## freestanding (110)-oriented Hf0.5Zr0.5O2 thin film 16 cation layers thick, cut from the ferroelectric orthorhombic Pca2_1 phase, polarization along the c axis, alternating Hf/Zr layers, bare surfaces
r2SCAN+rVV10 results
remark: not checked against measurements
surface energy γ (mean of both faces): 1.97 J/m²
E − E(bulk monoclinic P21/c): 321.6 meV per cation
parent-crystal ΔE vs. bulk monoclinic (P21/c): 39.3 meV per cation
absolute difference in E_vac between the top and bottom surfaces: 0.01 eV

## vacuum-separated ZrO2 (100) slab containing 2 cation planes and constructed from the antipolar orthorhombic structure (space group Pbca), Miller indices referred to a 10.1 × 5.3 × 5.1 Å cell, clean surface
LDA on r2SCAN+rVV10 geometries results
remark: not checked against measurements
surface energy γ (mean of both faces): 1.79 J/m²
E − E(bulk monoclinic P21/c): 1518.7 meV per cation
parent-crystal ΔE vs. bulk monoclinic (P21/c): 26.4 meV per cation
absolute difference in E_vac between the top and bottom surfaces: 0.00 eV

## substrate-free TiO2 film (tetragonal rutile, P42/mnm) with (001) orientation and 10 layers of cations, pristine surfaces, ε_biaxial = +2%
one-shot HSE06 on r2SCAN+rVV10 orbitals and geometries results
remark: not checked against measurements
surface energy γ (mean of both faces, relative to the equally strained crystal): 1.28 J/m²

## wurtzite GaN (10-10) slab model (space group P63mc, 6 cation layers, no substrate), 2×1 supercell, 2 HF adsorbed on each surface per 33 Å² cell
r2SCAN+rVV10 results
remark: not checked against measurements
surface energy γ (mean of both faces, relative to the crystal and free HF at 0 K): -0.66 J/m²
total energy referenced to the bulk P63mc wurtzite crystal and isolated HF molecules (T = 0 K): -113.6 meV per cation
mean HF uptake energy per molecule, relative to the adsorbate-free film (negative if downhill): -2.843 eV